First-principles data

double perovskite TiMgLa₂O₆, (010) facet
functional: r2SCAN+rVV10
γ_surf: 1.49 J m-2

HgRh₂Th₂ in P4/mbm, (100) facet
functional: r2SCAN+rVV10
γ_surf: 1.54 J m-2

YRh5 in P6/mmm, (11-21) surface
functional: DFT (r2SCAN)
γ_surf: 1.92 J m-2

AuIrLa₂ in P2₁/m, (100) facet
functional: DFT (r2SCAN)
γ_surf: 0.78 J m-2

Tb5Tl3 in I4/mcm, (112) surface
functional: DFT (r2SCAN)
γ_surf: 1.07 J m-2

AgIn5S8 in F-43m, (100) surface
functional: DFT (r2SCAN)
γ_surf: 0.38 J m-2

In₃AsSe₃ in R3m, (01-11) facet
functional: r2SCAN+rVV10
γ_surf: 0.37 J m-2

Na₂AlSnP₃O₁₂ in Cc, (100) facet
functional: DFT (r2SCAN)
remark: may be polar
γ_surf: 0.81 J m-2

Zr6PtBi2 in P-62m, (11-21) surface
functional: DFT (r2SCAN)
γ_surf: 1.49 J m-2

AlFe₁₄Ti in Cmmm, (021) facet
functional: DFT (r2SCAN)
γ_surf: 2.43 J m-2

V6AlGe in P4/mmm, (312) surface
functional: DFT (r2SCAN)
γ_surf: 2.38 J m-2

Ga2GeTe in I-42d, (102) surface
functional: DFT-PBEsol
γ_surf: 0.61 J m-2